gaseous Mo(C4H6)(CO)2, name: (butadiene)dicarbonylmolybdenum
functional: G0W0@ωB97X-D3(BJ)//ωB97X-D3(BJ)
remark: not checked against measurements
ionisation energy of occupied level 19, counted from the highest, degenerate levels grouped: 33.0 eV
ionisation energy of occupied level 20, counted from the highest, degenerate levels grouped: 33.8 eV

hydroxylated monoclinic HfO2(-111), with 2.3 terminal OH and 2.3 bridging OH per nm², reaction W(CO)6 → W(CO)5* + CO (neutral ligand's displacement), 1.31 nm² cell
functional: RPBE//r²SCAN+rVV10
remark: not checked against measurements; the barrier may be largely the molecule's release from another site
ETS − E(separated reactants): 2.15 eV
reverse reaction barrier relative to the adsorbed product state: 0.23 eV

amorphous multicomponent oxide with In, Ga and Zn cations in a mole ratio of 1:4:1, O atom (bonded to 1 Ga and 2 Zn; 3.26 Å from the defect) at interstitial H (charge -1; as H on metal; nearest metals Ga at 1.7 Å, Zn at 1.8 Å, Ga at 2.8 Å, Ga at 3.0 Å and Ga at 3.1 Å)
functional: r²SCAN
remark: such values missed their lab check; a learned potential made the glass; usually not the lowest form at this charge
¹⁷O C_Q: 4.58 MHz
EFG asymmetry parameter η: 0.40

gallium mononitride, manganese atom occupying a gallium lattice site neighboring a silicon atom occupying a gallium lattice site, charge 0, spin 5/2, about Cs symmetry, nucleus: Ga with 4 N at 1.90 to 2.03 Å, 3.17 Å from the atom with the most spin, mean of 2 alike
functional: HSE
remark: the isotropic part lacks core polarization
Fermi contact term for ⁶⁹Ga: 9.05 MHz
⁶⁹Ga anisotropic hyperfine parameter b (A∥ = a + 2b): 0.62 MHz

gaseous SiF3(iPr-amd)⁻, doublet, anion of: (N,N'-diisopropylacetamidinato)trifluorosilane
functional: ωB97X-D3(BJ)
remark: the ion is at best metastable
E_ZPE: 6.882 eV

entrance-channel complex of the protolysis NbI₅(g) + (CH₃)₂NNH₂(g) → Nb(CH₃N(CH₃)NH)I4(g) + HI(g), singlet
functional: PW6B95-D3(BJ)//ωB97X-D3(BJ)
remark: not checked against measurements
ΔH(298 K) relative to separated reactants: -90.1 kJ/mol

gallium monoarsenide, sulfur atom occupying an arsenic lattice site neighboring a vacant arsenic site, net spin 0 μB at charge 0 and 1 μB at charge -1
functional: HISS
remark: the same atoms are lower as another defect; it has rearranged away from the named sites; one vibration describes it poorly; such barriers missed their lab check, and real ones can be far lower
classical electron-capture energy barrier from the crossing of the configuration-coordinate curves, initial charge 0: 0.05 eV
Marcus barrier for conduction-band electron capture by the 0 charge state: 0.00 eV

non-crystalline Ga-Zn oxide of metal composition Ga:Zn = 1:5, O atom (bonded to 1 Ga and 3 Zn; 3.87 Å from the defect) at an O vacancy (charge +2; the missing O was bonded to 4 Zn; nearest metals Zn at 1.9 Å, Zn at 2.0 Å, Zn at 2.3 Å, Zn at 2.4 Å and Ga at 2.9 Å)
functional: LAK on r²SCAN geometries
remark: such values missed their lab check; a learned potential made the glass
¹⁷O C_Q: 2.98 MHz

non-crystalline Ga-Zn oxide of metal composition Ga:Zn = 2:1, Ga atom (neighbours O at 1.85, 1.88, 1.89, 1.97 and 2.04 Å; nearest metal Zn at 2.85 Å; 3.62 Å from the defect) at an O vacancy (charge +1; the missing O was bonded to 2 Ga and 1 Zn; nearest metals Ga at 1.6 Å, Zn at 1.8 Å, Ga at 3.1 Å, Zn at 3.3 Å and Ga at 3.5 Å)
functional: HSE06 on r²SCAN geometries
remark: not checked against measurements; a learned potential made the glass; this method's Ga and In couplings were 30 to 70% too small in two measured radicals; the isotropic part lacks core polarization; this form is never the stable one in HSE06
⁶⁹Ga Fermi-contact hyperfine constant: 33.6 MHz
⁶⁹Ga principal hyperfine coupling (smallest in magnitude): 31.7 MHz
⁶⁹Ga hyperfine principal value (intermediate in magnitude): 33.0 MHz
gallium-69 principal hyperfine parameter A of largest magnitude: 36.0 MHz

CH₃Br* → CH₃* + Br* step on Al-terminated D0₂₃-ZrAl₃(110)
functional: harmonic transition-state theory on optB88-vdW//rev-vdW-DF2
remark: the same calculation in rev-vdW-DF2 missed its lab check on barriers
log10 k_fwd (s⁻¹) at 200 °C: 11.4
log10 k_fwd (s⁻¹) at 300 °C: 11.8
log10 k_fwd (s⁻¹) at 400 °C: 12.0
log10(k_rev/s⁻¹) at 300 °C, per site at unit coverages: -6.2
log10 of the reactive sticking coefficient at 300 °C: -0.1

indium monophosphide (#216), ordered substitutional alloy with As occupying 1/8 of the P sites, neutral In8P7As cell of symmetry F-43m, in tension along [111], other stresses relaxed
functional: HSE06 on r²SCAN geometries
remark: not checked against measurements; earlier instabilities weren't tested
ideal tensile strength estimated at the r2SCAN peak strain: 12.2 GPa

Hf(CpH)CpCl adsorbed on Hf/N-terminated HfN(100)
functional: r²SCAN+rVV10//rev-vdW-DF2
remark: the same calculation in rev-vdW-DF2 missed its lab check
E_form using solid Hf and CH₄, HCl and H₂ gases as references: 7.24 eV

hydroxylated monoclinic ZrO₂(-111) surface (4.5 bridging OH/nm²), surface O atom (bonded to H and Zr, and to Si of the adsorbate; 0.9 Å above the adsorbate-free surface's top heavy atom) beside intact adsorbed SiCl4, coverage 0.75 per nm²
functional: r²SCAN on r²SCAN+rVV10 geometries
remark: partly dissociated, with a bond stretched by over 18%; a bond of the surface opens
atoms-in-molecules (AIM) charge on O in the ground state: -1.42 e
atoms-in-molecules (AIM) charge on O with the core vacancy present and its charge counted: -0.93 e

non-crystalline In-Ga oxide of metal composition In:Ga = 3:1, O atom (neighbours Ga at 1.96 Å (which has 4 O), In at 2.07 Å (5 O), In at 2.08 Å (5 O); 3.62 Å from the defect) at interstitial H (charge -1; as H on metal; nearest metals Ga at 1.7 Å, In at 2.3 Å, Ga at 2.9 Å, Ga at 3.2 Å and In at 3.3 Å)
functional: r²SCAN
remark: not checked against measurements; a learned potential made the glass; usually not the lowest form at this charge; without the cell's charged background, about 0.2 eV higher per unit of positive charge; with the core hole its sign may differ
initial-state contribution to the O 1s binding energy shift from the average over O atoms in the defect-free film: -0.64 eV
initial-state oxygen 1s core-electron binding energy minus that of the same atom without the defect: -0.64 eV

non-crystalline In-Zn oxide of metal composition In:Zn = 1:5, O atom (bonded to 1 In and 3 Zn; 2.41 Å from the defect) at interstitial H (charge -1; as H on metal; nearest metals Zn at 1.6 Å, Zn at 1.6 Å, Zn at 2.6 Å, Zn at 2.7 Å and Zn at 2.9 Å)
functional: LAK on r²SCAN geometries
remark: such values missed their lab check; a learned potential made the glass; the structure isn't a minimum in HSE06; usually not the lowest form at this charge; includes a lasting rearrangement of the glass
¹⁷O C_Q: 5.40 MHz

a shorted capacitor of tetragonal (P42/nmc) HfO2 (100) between Ta-ended TaN(111) electrodes, 8 cation planes thick, clamped to the polar phase's lattice, pseudocubic indices, fourfold axis in the plane along the polar phase's long axis, rock-salt TaN strained to fit the film, abrupt single-domain model
functional: r²SCAN+rVV10
remark: not checked against measurements
lower principal misfit strain in the electrode fitted to the film (+ tensile, − compressive): -3.1 %
maximum in-plane principal strain applied to the electrode to match the film (positive for tension): -2.8 %

amorphous multicomponent oxide with In, Ga and Zn cations in a mole ratio of 1:3:6, O atom (bonded to 3 Ga and 1 Zn; 2.49 Å from the defect) at an O vacancy with one H 3.7 Å away (charge -1; as H on metal; the missing O was bonded to 1 Ga and 3 Zn; the metals nearest to the vacant site are Ga at 1.3 Å, Ga at 1.7 Å, Zn at 2.3 Å, Zn at 3.3 Å and Zn at 3.4 Å)
functional: r²SCAN
remark: such values missed their lab check; a learned potential made the glass; metals trap two of the electrons, and in HSE06 such forms are almost never as stable as charge +1
¹⁷O C_Q: 2.89 MHz
EFG asymmetry parameter η: 0.82

rhombohedral LaAlO3 (R-3c), interstitial K, in the lowest form on its migration path
functional: GGA-PBEsol
remark: rough, as the host's stress is far from linear; a rival form or path lies close; not checked against measurements
lowest principal value of the defect elastic dipole, q = +1, Fermi energy at the valence-band maximum (expansion positive): 24.8 eV
P2 (principal elastic dipole components ordered P1 ≤ P2 ≤ P3, positive = expansive), q = +1, EF = E_VBM: 28.8 eV
maximum eigenvalue of the elastic dipole tensor Pij for q = +1 and EF = E_VBM (positive = expansive): 40.9 eV

Al₃O₃N in non-crystalline form, reaction Al-O + HBr → Al-Br + H-O of one molecule with one Al-O bond, at one 1.76 Å bond picked as typical, with the attacked Al bonded to 2 O and 2 N, and the leaving O to 3 Al at angles of 93° and 137° to the bond
functional: r²SCAN+rVV10
remark: this method missed its lab check on reaction energies; a learned potential made the glass; other bonds change too; the search is unsure in glasses with a metal; the attacked bond doesn't fully break
E(product) − E(empty glass) − E(free molecule): 2.97 eV

reaction of B(CH₃)₃ with CH₃OH to form B(CH₃)₂(OCH₃) and CH₄ in the gas phase
functional: r²SCAN-D4//ωB97X-D3(BJ)
remark: the same calculation in ωB97M-V missed its lab check on activation energies
ΔH‡(298 K) relative to separated reactants on the singlet surface: 62.9 kJ/mol

hydroxylated α-Al2O3(0001), with 15.3 bridging OH per nm², reaction O-H* + NbF5 → O-NbF4* + HF (first ligand exchange), 1.37 nm² cell
functional: r²SCAN+rVV10
remark: not checked against measurements; includes a rearrangement of the surface; other bonds change too
energy of adsorption of the unreacted species (exothermic taken as negative): -1.92 eV

Ti (P63/mmc), Cl migration by the interstitial mechanism, in the fastest direction, within the (001) plane, under 1 bar each of HCl and H2, as if the solution stayed dilute and no compound formed
functional: r²SCAN + harmonic transition-state theory
remark: not checked against measurements
common logarithm of the permeability coefficient in atoms per metre per second at 100 °C: -4.1
common logarithm of the permeability coefficient in atoms per metre per second at 400 °C: 5.3
common logarithm of the permeability coefficient in atoms per metre per second at 800 °C: 9.7

bond scission step CH₂C(O)CHCCH* → CH₂CCHCCH* + O* on the Al/Ir-terminated (110) facet of IrAl decorated with Al adatoms at 11.7 nm⁻², 1.02 nm² cell
functional: harmonic transition-state theory on r²SCAN+rVV10//rev-vdW-DF2
remark: the same calculation in rev-vdW-DF2 missed its lab check on clean surfaces' barriers; the surface itself rearranges
log10 k_fwd (s⁻¹) at 200 °C: -1.0
log10 k_fwd (s⁻¹) at 300 °C: 1.7
log10 k_fwd (s⁻¹) at 400 °C: 3.6

monoclinic (P21/c) HfO2 with Li on 6.25% of the cation sites and compensating vacancies on 4.69% of the O sites, stress-free, one quasi-random Hf30Li2O61 cell
functional: HSE06 on r²SCAN+rVV10 geometries
remark: not checked against measurements
highest occupied level relative to that of the polar Pca2_1 phase, aligned at the anions: 0.05 eV
conduction band minimum relative to that of the polar Pca21 phase (aligned at the anions): -0.32 eV

non-crystalline Ga-Zn oxide of metal composition Ga:Zn = 1:2, Zn atom (bonded to 4 O; 3.48 Å from the defect) at an O vacancy (charge 0; the missing O was bonded to 1 Ga and 2 Zn; nearest metals Zn at 1.6 Å, Zn at 1.6 Å, Ga at 1.6 Å, Zn at 3.3 Å and Zn at 3.4 Å)
functional: r²SCAN
remark: not checked against measurements; a learned potential made the glass; with the core hole its sign may differ
initial-state contribution to the Zn 1s binding energy shift from the average over Zn atoms in the defect-free film: 0.08 eV
initial-state zinc 1s core-electron binding energy minus that of the same atom without the defect: -0.28 eV

CuBr(110), reaction Cu* + Br* + CO(g) → Cu vacancy + CuBr(CO)(g) at a top Cu atom (originally bonded to 3 Br), 1.78 nm² cell
functional: ωB97M-V//r²SCAN+rVV10
remark: not checked against measurements; the whole slab distorted, so it may not be the real surface
overall reaction energy per atom removed: 1.32 eV

pristine InAs (110) facet, Hf atom (in C6H18HfN3; bonded to 3 N, and to As of the surface) of the adsorbed product of the step Hf(NMe2)4 → Hf(NMe2)3* + NMe2*, coverage 0.64 per nm²
functional: PBEsol ΔSCF on r²SCAN+rVV10 geometries
remark: not checked against measurements; the product may have lower forms; less sure for a transition metal in a compound
XPS chemical shift of Hf 4f7/2 with respect to Hf bonded to 4 N in TDMAHf vapor: -0.04 eV

β-Si3N4(0001) with 6.0 OH and 6.0 NH per nm², etch step (*N)2(*NH)Si(OH) + H2O(g) + H2O(g) → (*N)(*NH)Si(OH)2 + *NH + H2O(g) (H2O breaking the Si-N back bond (to *N), with a second H2O as the proton's relay), 1.50 nm² cell
functional: HSE06-D3(BJ)//r²SCAN+rVV10
remark: not checked against measurements; a better way to the gas may need less; the surface is metastable, as it has a lower form
energy required to desorb the volatile reaction product: 0.42 eV

vacuum-separated Hf₀.₅Zr₀.₅O₂ (010) slab containing 6 cation planes and constructed from the non-centrosymmetric orthorhombic structure (space group Pca2_1), polar axis c, Hf and Zr in alternate planes, 2×1 cell, bare, doped with 2 Y for Hf and 1 O vacancy per 53 Å² cell, dopants in the outermost cation layer
functional: r²SCAN+rVV10
remark: this method missed its lab check; includes a rearrangement of a face with the dopants in the middle
Y segregation energy relative to the slab centre (negative if favourable): -0.014 eV per Y

OH-terminated α-cristobalite SiO₂(101), 4.9 single SiOH/nm², reaction O-SiHMe(OEt)* + O3 → O-SiMe(OEt)(OOOH)* (oxidant's insertion; following O-H* + SiHMe(OEt)2 → O-SiHMe(OEt)* + EtOH; the grafted Si is bonded to one O of the surface), 1.63 nm² cell
functional: transition-state theory on r²SCAN+rVV10
remark: not checked against measurements; one determinant describes ozone poorly
common logarithm of the barrier-crossing frequency per free site, in s⁻¹, from the gas at 1 Torr and 100 °C: 2.3
common logarithm of the barrier-crossing frequency per free site, in s⁻¹, from the gas at 1 Torr and 200 °C: 2.2
common logarithm of the barrier-crossing frequency per free site, in s⁻¹, from the gas at 1 Torr and 300 °C: 2.2
common logarithm of the barrier-crossing frequency per free site, in s⁻¹, from the gas at 1 Torr and 400 °C: 2.2
log10 of the rate coefficient in s⁻¹ for crossing the barrier out of the adsorbed state at 100 °C: 8.8
log10 of the rate coefficient in s⁻¹ for crossing the barrier out of the adsorbed state at 200 °C: 9.4

IGZO (#160), nitrogen atom occupying an oxygen lattice site, ordered model, (3 Ga + 1 Zn)-coordinated O site, charge -1
functional: r²SCAN + T-matrix
remark: not checked against measurements; the defect's scattering is probably a little low; a charged defect's resonance can depend on the cell's size; the real, disordered material conducts heat much less well
lowest phonon resonance frequency (sharp or broad resonance) in the scattering phase shifts: 2.4 THz

palladium (#225), P–vacancy complex, P next to 8 Pd, including the vacancy's formation, P taken from PH3 with release of H2
functional: r²SCAN
remark: not checked against measurements; run without spin, though r2SCAN would give the crystal moments
solution energy without ZPE correction: -0.98 eV
E_sol (with ZPE): -1.19 eV